DFT results

r2SCAN-D4//ωB97X-D3(BJ) predicts that electron-impact dissociative attachment of LaCl2Br gas forming LaCl2 and Br⁻ (remark: not checked against measurements) has a thermochemical threshold at 0 K of 1.33 eV. B2GP-PLYP-D3(BJ)//ωB97X-D3(BJ) predicts that the reaction CuF(NH2)(g) + e⁻ → CuF⁺(g) + NH2⁻(g) + e⁻ (remark: not checked against measurements) has a thermochemical threshold at 0 K of 12.14 eV. r2SCAN-D4//ωB97X-D3(BJ) gives electron-impact cracking of HfClBr2 gas to HfClBr⁺ + Br + 2e⁻ (remark: not checked against measurements) a thermochemical threshold at 0 K of 12.03 eV. r2SCAN-D4//ωB97X-D3(BJ) gives the gas-phase ion-pair formation e⁻ + ZnEt(SiMe3) → ZnEt⁻ + SiMe3⁺ + e⁻ (remark: not checked against measurements) a thermochemical threshold at 0 K of 8.25 eV. ωB97M-V//ωB97X-D3(BJ) predicts that the gas-phase dissociative electron attachment e⁻ + Ru(NMe2) → Ru⁻ + NMe2 (remark: not checked against measurements; an atom's spin-orbit lowering may be too small) has a thermochemical threshold at 0 K of 1.38 eV. B2GP-PLYP-D3(BJ)//ωB97X-D3(BJ) predicts that the gas-phase dissociative electron attachment e⁻ + W(OMe)4 → W(OMe)3 + OCH3⁻ (remark: not checked against measurements) has a thermochemical threshold at 0 K of 2.74 eV. CCSD(T)//ωB97X-D3(BJ) predicts that the gas-phase dissociative ionization e⁻ + GaH(OEt) → Ga(OEt)⁺ + H + 2 e⁻ (remark: not checked against measurements) has a thermochemical threshold at 0 K of 10.06 eV. B2GP-PLYP-D3(BJ)//ωB97X-D3(BJ) predicts that the gas-phase dissociative electron attachment e⁻ + Sc(MeCp)3 → Sc(MeCp)2 + MeCp⁻ (remark: not checked against measurements) has a thermochemical threshold at 0 K of 1.66 eV. r2SCAN-D4//ωB97X-D3(BJ) predicts that the gas-phase dissociative electron attachment e⁻ + SnF(OH)3 → Sn(OH)3 + F⁻ (remark: not checked against measurements) has a thermochemical threshold at 0 K of 1.42 eV. ωB97M-V//ωB97X-D3(BJ) gives the formation of [TiCl3]⁻ together with rearranged [SiH3O]⁺ by electron impact on TiCl3(OSiH3)(g) (remark: not checked against measurements; unsure, as CCSD(T) disagrees) a thermochemical threshold at 0 K of 8.45 eV. CCSD(T)//ωB97X-D3(BJ) predicts that the gas-phase dissociative ionization e⁻ + SiF2BrI → SiFBrI + F⁺ + 2 e⁻ (remark: not checked against measurements) has a thermochemical threshold at 0 K of 23.91 eV. ωB97M-V//ωB97X-D3(BJ) predicts that the gas-phase ion-pair formation e⁻ + TiEtCl3 → TiEtCl2⁺ + Cl⁻ + e⁻ (remark: not checked against measurements) has a thermochemical threshold at 0 K of 8.21 eV. B2GP-PLYP-D3(BJ)//ωB97X-D3(BJ) gives the gas-phase dissociative ionization e⁻ + SnMeI3 → SnI3 + CH3⁺ + 2 e⁻ (remark: not checked against measurements) a thermochemical threshold at 0 K of 12.32 eV. ωB97M-V//ωB97X-D3(BJ) predicts that the gas-phase dissociative ionization e⁻ + GaH2(OiPr) → GaH(OiPr)⁺ + H + 2 e⁻ (remark: not checked against measurements) has a thermochemical threshold at 0 K of 10.14 eV. ωB97M-V//ωB97X-D3(BJ) predicts that the gas-phase ion-pair formation e⁻ + GeMe3(OMe) → GeMe2(OMe)⁺ + CH3⁻ + e⁻ (remark: not checked against measurements) has a thermochemical threshold at 0 K of 9.65 eV. PBE0-D3(BJ)//ωB97X-D3(BJ) predicts that the gas-phase ion-pair formation e⁻ + PHEt → PH⁻ + C2H5⁺ + e⁻ (remark: not checked against measurements) has a thermochemical threshold at 0 K of 9.94 eV. ωB97M-V//ωB97X-D3(BJ) gives the gas-phase dissociative ionization e⁻ + HfCpMe3 → HfCpMe2⁺ + CH3 + 2 e⁻ (remark: not checked against measurements) a thermochemical threshold at 0 K of 9.35 eV. B2GP-PLYP-D3(BJ)//ωB97X-D3(BJ) gives the gas-phase ion-pair formation e⁻ + AsH(tBu) → AsH⁻ + tBu⁺ + e⁻ (remark: not checked against measurements) a thermochemical threshold at 0 K of 7.95 eV. r2SCAN-D4//ωB97X-D3(BJ) gives the gas-phase dissociative ionization e⁻ + BCl2(acac) → BCl(acac) + Cl⁺ + 2 e⁻ (acac: acetylacetonato) (remark: not checked against measurements) a thermochemical threshold at 0 K of 16.31 eV. ωB97M-V//ωB97X-D3(BJ) gives the process CoFCl(g) + e⁻ → CoF(g) + Cl⁺(g) + 2e⁻ (remark: not checked against measurements; a ground state's spin is unsure; spin-contaminated) a thermochemical threshold at 0 K of 17.24 eV. PBE0-D3(BJ)//ωB97X-D3(BJ) gives the gas-phase dissociative ionization e⁻ + ZnEt → Zn⁺ + C2H5 + 2 e⁻ (remark: not checked against measurements) a thermochemical threshold at 0 K of 9.77 eV. ωB97M-V//ωB97X-D3(BJ) predicts that the gas-phase dissociative ionization e⁻ + SnMe3(NH2) → SnMe2(NH2)⁺ + CH3 + 2 e⁻ (remark: not checked against measurements) has a thermochemical threshold at 0 K of 9.06 eV. ωB97M-V//ωB97X-D3(BJ) predicts that the reaction SiH(SH)(g) + e⁻ → SiH⁺(g) + SH⁻(g) + e⁻ (remark: not checked against measurements) has a thermochemical threshold at 0 K of 9.33 eV. B2GP-PLYP-D3(BJ)//ωB97X-D3(BJ) gives the gas-phase dissociative ionization e⁻ + InMePh → InMe⁺ + Ph + 2 e⁻ (remark: not checked against measurements) a thermochemical threshold at 0 K of 8.90 eV. ωB97M-V//ωB97X-D3(BJ) gives the gas-phase dissociative ionization e⁻ + BH(NH2)2 → B(NH2)2 + H⁺ + 2 e⁻ (remark: not checked against measurements) a thermochemical threshold at 0 K of 18.07 eV. B2GP-PLYP-D3(BJ)//ωB97X-D3(BJ) gives the gas-phase dissociative electron attachment e⁻ + Ti(OtBu)2 → Ti(OtBu) + OtBu⁻ (remark: not checked against measurements; a ground state's spin is unsure; spin-contaminated) a thermochemical threshold at 0 K of 3.46 eV. PBE0-D3(BJ)//ωB97X-D3(BJ) gives the gas-phase dissociative ionization e⁻ + TiCp(NMe2)3 → Ti(NMe2)3⁺ + Cp + 2 e⁻ (remark: not checked against measurements) a thermochemical threshold at 0 K of 8.87 eV. r2SCAN-D4//ωB97X-D3(BJ) predicts that the gas-phase ion-pair formation e⁻ + MgFCl → MgF⁺ + Cl⁻ + e⁻ (remark: not checked against measurements) has a thermochemical threshold at 0 K of 9.00 eV. ωB97M-V//ωB97X-D3(BJ) gives the gas-phase dissociative ionization e⁻ + Co(SiCl3)(CO) → Co(CO)⁺ + SiCl3 + 2 e⁻ (remark: not checked against measurements) a thermochemical threshold at 0 K of 9.74 eV. r2SCAN-D4//ωB97X-D3(BJ) gives the gas-phase dissociative electron attachment e⁻ + SiCl3(dmae) → SiCl2(dmae)⁻ (as loosely held pieces) + Cl (dmae: 2-dimethylaminoethoxo) (remark: not checked against measurements) a thermochemical threshold at 0 K of 2.46 eV. CCSD(T)//ωB97X-D3(BJ) predicts that the gas-phase dissociative electron attachment e⁻ + Ru(allyl)I → RuI⁻ + allyl (remark: not checked against measurements) has a thermochemical threshold at 0 K of 1.59 eV. ωB97M-V//ωB97X-D3(BJ) gives the gas-phase dissociative ionization e⁻ + ScCl3(C2H4) → ScCl2(C2H4) + Cl⁺ + 2 e⁻ (remark: not checked against measurements) a thermochemical threshold at 0 K of 17.50 eV.